First-principles data

Q: What does r2SCAN+rVV10 give for a-Si65N30O5 (at.%, 2.504 g/cm3) (remark: a learned potential made the glass)?
A: The Young's modulus of elasticity is 148 GPa, the CN_avg is 3.56, the mean bond length is 2.019 Å, the energy of formation from the elements is -0.602 eV per atom and the scalar pressure is -2.1 GPa.

Q: What does r2SCAN with HSE06's shift give for amorphous In61Zn20Sn19 oxide (remark: a learned potential made the glass)?
A: The refractive index n at λ = 633 nm is 2.130.

Q: What does r2SCAN give for a-In2O3–SiO2 (72.4 mol% In2O3, 27.6 mol% SiO2) (remark: a learned potential made the glass)?
A: The ε(0) is 14.6.

Q: What does HSE06 give for a-Ga13Si7Te59.2Se20.8 (at.%) (remark: a learned potential made the glass)?
A: The theoretical band gap (tail states excluded) is 1.37 eV.

Q: What does r2SCAN+D3 give for a-Ge34As26Te40 (at.%) (remark: a learned potential made the glass)?
A: The form. energy is 0.0815 eV per atom.

Task: estimate the r2SCAN result for a-ZrO2–La2O3 (70.1 mol% ZrO2, 29.9 mol% La2O3) (remark: a learned potential made the glass).
Answer: ε(0) 24.8

Q: What does r2SCAN give for a-Ge15Sb23S62 (at.%) (remark: a learned potential made the glass)?
A: The ε(0) is 14.7.

Q: What does r2SCAN give for amorphous Si52Mg37Al11 oxide (remark: a learned potential made the glass)?
A: The ε(0) is 6.38.

Task: estimate the r2SCAN with HSE06's shift result for amorphous Si50B27Na23 oxide (remark: a learned potential made the glass).
Answer: theoretical Tauc gap energy ET 6.52 eV and refractive index n at λ = 633 nm 1.478

Q: What does r2SCAN give for amorphous Si95Zr5 oxynitride with 59% N (remark: a learned potential made the glass)?
A: The ε(0) is 6.98.

Q: What does r2SCAN give for amorphous Hf74Ge15Nb11 oxide (remark: a learned potential made the glass)?
A: The ε(0) is 17.9.

Q: What does r2SCAN give for a-HfO2–SiO2–Ta2O5–La2O3 (65.2 mol% HfO2, 24.3 mol% SiO2, 7.2 mol% Ta2O5, 3.3 mol% La2O3) (remark: a learned potential made the glass)?
A: The ε(0) is 15.1.

Q: What does r2SCAN give for a-Al0.59Si0.22Zr0.19O0.68N0.68 (remark: a learned potential made the glass)?
A: The ε(0) is 13.0.

Task: estimate the r2SCAN result for a-Al2O3–SiO2–ZnO–Li2O (23.4 mol% Al2O3, 37.7 mol% SiO2, 32.5 mol% ZnO, 6.5 mol% Li2O) (remark: a learned potential made the glass).
Answer: ε(0) 7.47

Q: What does r2SCAN+rVV10 give for a-HfO2–In2O3–SnO2–Ga2O3 (37.9 mol% HfO2, 17 mol% In2O3, 31.4 mol% SnO2, 13.7 mol% Ga2O3) (remark: a learned potential made the glass)?
A: The mass density is 7.215 g cm⁻³, the Young's modulus of elasticity is 119 GPa, the cation coordination number (mean) is 5.62, the mean bond length is 2.070 Å and the energy of formation from the elements is -2.40 eV per atom.

Task: estimate the r2SCAN+rVV10 result for a-C8H20Si72 (2.200 g/cm3) (remark: a learned potential made the glass).
Answer: Young's modulus of elasticity 99.2 GPa, CN_avg 3.99, mean bond length 2.293 Å, energy of formation from the elements 0.210 eV per atom and scalar pressure 1.2 GPa

Q: What does r2SCAN+D3 give for amorphous As40Te49.2Se10.8 (remark: a learned potential made the glass)?
A: The form. energy is 0.0867 eV per atom.

Q: What does r2SCAN+rVV10 give for amorphous Sb26As25Se49 (remark: a learned potential made the glass)?
A: The mass density is 5.021 g cm⁻³, the Young's modulus of elasticity is 20.5 GPa, the CN_avg is 2.56, the mean bond length is 2.574 Å and the energy of formation from the elements is -0.0897 eV per atom.

Task: estimate the r2SCAN with HSE06's shift result for a-Ge24As12Te64 (at.%) (remark: a learned potential made the glass).
Answer: refractive index n at λ = 1550 nm 4.351

Task: estimate the r2SCAN+rVV10 result for a-HfO2–Al2O3–ZrO2 (70.3 mol% HfO2, 9.9 mol% Al2O3, 19.8 mol% ZrO2) (remark: a learned potential made the glass).
Answer: mass density 7.956 g cm⁻³, Young's modulus of elasticity 161 GPa, cation coordination number (mean) 6.22, mean bond length 2.077 Å and energy of formation from the elements -3.63 eV per atom

Q: What does r2SCAN+rVV10 give for amorphous Sn69In26Zn5 oxide (remark: a learned potential made the glass)?
A: The mass density is 6.621 g cm⁻³, the Young's modulus of elasticity is 113 GPa, the cation coordination number (mean) is 5.78, the mean bond length is 2.092 Å and the energy of formation from the elements is -1.75 eV per atom.

Task: estimate the r2SCAN+rVV10 result for amorphous Al65B35 oxynitride with 39% N (remark: a learned potential made the glass).
Answer: mass density 2.762 g cm⁻³, Young's modulus of elasticity 151 GPa, cation coordination number (mean) 3.87, mean bond length 1.728 Å and energy of formation from the elements -2.22 eV per atom

Task: estimate the r2SCAN result for amorphous Ge34Te66 (remark: a learned potential made the glass).
Answer: ε(0) 27.8

Q: What does r2SCAN+rVV10 give for a-Ta2O5–Lu2O3 (93 mol% Ta2O5, 7 mol% Lu2O3) (remark: a learned potential made the glass)?
A: The mass density is 7.652 g cm⁻³, the Young's modulus of elasticity is 93.3 GPa, the cation coordination number (mean) is 5.73, the mean bond length is 1.984 Å and the energy of formation from the elements is -3.07 eV per atom.

Q: What does r2SCAN give for a-Al0.8B0.2O1.09N0.27 (remark: a learned potential made the glass)?
A: The ε(0) is 8.23.

Task: estimate the r2SCAN+rVV10 result for a-Ge22As40Se38 (at.%) (remark: a learned potential made the glass).
Answer: mass density 4.532 g cm⁻³, Young's modulus of elasticity 23.3 GPa, CN_avg 2.85, mean bond length 2.443 Å and energy of formation from the elements -0.0465 eV per atom

Task: estimate the r2SCAN+rVV10 result for amorphous Hf93Ba7 oxide (remark: a learned potential made the glass).
Answer: mass density 9.220 g cm⁻³, Young's modulus of elasticity 147 GPa, cation coordination number (mean) 6.67, mean bond length 2.188 Å and energy of formation from the elements -3.72 eV per atom

Task: estimate the r2SCAN with HSE06's shift result for a-Ge10Te77Se13 (at.%) (remark: a learned potential made the glass).
Answer: refractive index n at λ = 1550 nm 4.298

Q: What does r2SCAN+rVV10 give for a-SiO2–MgO–P2O5 (58.8 mol% SiO2, 28.2 mol% MgO, 13 mol% P2O5) (remark: a learned potential made the glass)?
A: The mass density is 2.425 g cm⁻³, the Young's modulus of elasticity is 63.5 GPa, the cation coordination number (mean) is 4.14, the mean bond length is 1.708 Å and the energy of formation from the elements is -2.82 eV per atom.

Q: What does r2SCAN give for B–Si–O–N glass (21 at.% B, 16.5 at.% Si, 58.8 at.% O and 3.8 at.% N) (remark: a learned potential made the glass)?
A: The ε(0) is 3.87.

Task: estimate the r2SCAN with HSE06's shift result for a-Ge40Se52S8 (at.%) (remark: a learned potential made the glass).
Answer: refractive index n at λ = 1550 nm 2.803

Q: What does r2SCAN with HSE06's shift give for amorphous Si0.55B0.32La0.13O1.121N0.436 (remark: a learned potential made the glass)?
A: The refractive index n at λ = 633 nm is 1.708.